- InSe (indium(II) selenide), two-dimensional crystal: PW91+SOC ionization potential (IP) 5.41 eV
- Hf₂P₃I₃ (Pm), biaxial ε∥ = +0.8%, (001) plane: DFT-PBE DOS within ~0.2 eV of EF 0.187 states/eV per atom
- MoAg (R3̄m): DFT-r2SCAN (remark: doubtful) mean carrier speed at the Fermi energy 6.360 10⁵ m/s
- ordered Hf₀.₅Ti₀.₅Si (Pmc2₁), under uniaxial strain of +1.2% in the [100] direction: DFT-PBEsol DOS within ~0.2 eV of EF 0.265 states/eV per atom, elastic strain energy 1.245 meV atom⁻¹, tension-positive uniaxial stress 2.407 GPa
- ordered PbSe₀.₅Te₀.₅ (R3̄m), same cell size and shape as Hg₂SeTe: DFT (LDA) (remark: doubtful) DOS within ~0.2 eV of EF 0.007 states/eV per atom
- SrMg₂P₂ (P3̄m1): DFT-PBE electron band mass 0.39 m_0
- ordered Cd₀.₅Zn₀.₅Se (P3m1): WC (remark: without LO-TO splitting) highest optical phonon frequency at Γ 216 cm^-1
- Cr₂SiO₄ (chromous orthosilicate) (Fddd), under uniaxial strain of -3% in the [001] direction: SevenNet-l3i5 (machine-learned potential) elastic strain energy 8.502 meV atom⁻¹, tension-positive uniaxial stress -7.879 GPa
- ordered Sn₀.₂₅Si₀.₇₅O₂ (C2/m), biaxial ε∥ = -2%, (010) plane: rigid-ion Morse (force field) elastic strain energy 11.33 meV atom⁻¹, direction-averaged in-plane stress σip (positive for tension) -10.24 GPa
- Sc₂InGaO₆ (R3): PW91 computed lowest direct band-gap energy E_dir 3.931 eV
- γ-gallium monoselenide: r2SCAN+D4 (remark: without LO-TO splitting) highest optical phonon frequency at Γ 310 cm^-1 [expt.: highest zone-centre phonon = 307.4 cm⁻¹ (γ, single crystal, 298 K, A1 mode, Raman scattering)]
- ordered In₀.₇₅Ga₀.₂₅Te, two-dimensional crystal, biaxial in-plane strain ε = +4.5%: DFT-PBE mean in-plane 2D stress (positive = tensile) 2.036 N/m
- Cd₂Mg₃S₃Se₂ (R3m): DFT-r2SCAN hole effective mass (harmonic mean over directions) 0.612 m_0
- Ga₄Te₂SeS, two-dimensional crystal, biaxial in-plane strain ε = +1.2%: DFT (LDA) (remark: doubtful) electron affinity χ 4.31 eV
- Ru3Cu4Al3 (Pm), at 2.5 GPa: DFT-PBEsol DOS within ~0.2 eV of EF 0.492 states/eV per atom
- ZnSiN₂ (zinc silicon nitride) (P6̄m2), same cell size and shape as ZnGeN₂: rVV10 computed energy gap 0.00 eV
- Ni₅Ga₃Pb₂ (Cmcm): DFT-PBE net spin moment 0.00 Bohr magnetons per atom
- SrHfCu₈Ge₂ (Cmmm): DFT-PBEsol volume 14.6 A^3/atom
- Au₁₂Sn₃Sb (Pmm2): MACE-MPA-0 (machine-learned potential) volume 19.8 A^3/atom
- ZrPd₂NiGe₄ (Pm): RPBE computed energy gap 0.00 eV
- scheelite thorium orthogermanate, +1.5% biaxial strain parallel to (001), zero out-of-plane strain: DFT-r2SCAN computed lowest direct band-gap energy E_dir 4.662 eV
- Ba₂HgFeS₄ (P4/mmm), +1% biaxial strain parallel to (110), zero out-of-plane strain: SevenNet-l3i5 (machine-learned potential) elastic strain energy 1.736 meV atom⁻¹, direction-averaged in-plane stress σip (positive for tension) 0.914 GPa
- Nb₂TaN₃ (P6̄m2), under an applied pressure of 4 GPa: DFT (LDA) DOS within ~0.2 eV of EF 0.103 states/eV per atom
- Ti₃Ta₃Ru₄Cu₂ (P3̄m1), biaxial ε∥ = +1.2%, (0001) plane: DFT-PBE (remark: doubtful: the average over energy may be far from the value at the Fermi level itself, and can even change the other way) DOS within ~0.4 eV of EF 0.642 states/eV per atom